DFT results

Crystal & Space group & Theory & Result & measured \\
\hline
cobalt aluminum silicide (Co2AlSi) & Fm-3m, No. 225 & DFT (r2SCAN) & mass per unit volume 6.65 g/cm3; E_compound − E_competing phases -3 meV/atom; energy of cohesion 4.95 eV per atom; electronic DOS g(E_F) 0.25 per eV per atom & - \\
AsIn2Te & P-3m1, No. 164 & r²SCAN+rVV10 & mass per unit volume 5.58 g/cm3; E_compound − E_competing phases 29 meV/atom; energy of cohesion 3.09 eV per atom & - \\
zirconium iodide (ZrI2) & P63/mmc, No. 194 & rev-vdW-DF2 & mass per unit volume 6.27 g/cm3 & - \\
PdAu2 intermetallic & P-3m1, No. 164 & DFT (r2SCAN) & mass per unit volume 16.64 g/cm3; E_compound − E_competing phases 40 meV/atom; energy of cohesion 3.69 eV per atom; electronic DOS g(E_F) 0.39 per eV per atom & - \\
europium molybdenum oxide (Eu2Mo3O12) & C2/c, No. 15 & r²SCAN+U & mass per unit volume 5.52 g/cm3; E_compound − E_competing phases -23 meV/atom & - \\
gadolinium zirconium oxide (Gd2Zr2O7) & Ama2, No. 40 & DFT (r2SCAN) & mass per unit volume 6.91 g/cm3; E_compound − E_competing phases 22 meV/atom; energy of cohesion 7.32 eV per atom & - \\
barium tin fluoride (BaSnF4) & P4/nmm, No. 129 & r²SCAN+U & mass per unit volume 5.28 g/cm3; E_compound − E_competing phases -26 meV/atom & density = 5.15 g/cm³ (tetragonal, X-ray density) \\
K2Ba4C12H7 & P-3m1 & r²SCAN+rVV10 & mass per unit volume 3.37 g/cm3; energy of cohesion 5.10 eV per atom; electronic DOS g(E_F) 0.183 per eV per atom & - \\
BaCaGa2GeO8Zn & Pc, No. 7 & DFT (r2SCAN) & mass per unit volume 4.94 g/cm3; E_compound − E_competing phases 26 meV/atom; energy of cohesion 5.04 eV per atom & - \\
molybdenum zinc silicide (Mo3ZnSi5) & Fdd2, No. 43 & DFT (r2SCAN) & mass per unit volume 6.68 g/cm3; E_compound − E_competing phases 80 meV/atom; energy of cohesion 4.96 eV per atom; electronic DOS g(E_F) 0.37 per eV per atom & - \\
platinum gallium iodide (Pt4Ga3I) & P4/mmm, No. 123 & r²SCAN+rVV10 & mass per unit volume 11.53 g/cm3; E_compound − E_competing phases 309 meV/atom; energy of cohesion 4.68 eV per atom; electronic DOS g(E_F) 0.46 per eV per atom & - \\
Cs4SnTe3Se & Pnma & DFT (r2SCAN) & mass per unit volume 3.99 g/cm3; E_compound − E_competing phases 13 meV/atom; energy of cohesion 2.81 eV per atom & - \\
potassium nickel tantalum oxide (K3Ni2TaO6) & C2/m, No. 12 & r²SCAN+U & mass per unit volume 5.56 g/cm3; E_compound − E_competing phases 93 meV/atom & - \\
zinc iron titanium oxide (Zn11Fe6Ti6O32) & R32, No. 155 & r²SCAN+U & mass per unit volume 5.13 g/cm3; E_compound − E_competing phases 9 meV/atom & - \\
calcium telluride (CaTe) & P63/mmc, No. 194 & r²SCAN+rVV10 & mass per unit volume 4.33 g/cm3; E_compound − E_competing phases 21 meV/atom; energy of cohesion 4.26 eV per atom & CaTe (B1, Fm-3m): density = 4.33 g/cm³; CaTe (Fm-3m): cohesive energy = 662 kJ/mol (heats of formation) \\
Cu18Ga8In9O36Tl & P-3m1, No. 164 & DFT (r2SCAN) & mass per unit volume 6.49 g/cm3; E_compound − E_competing phases 70 meV/atom; energy of cohesion 4.36 eV per atom & - \\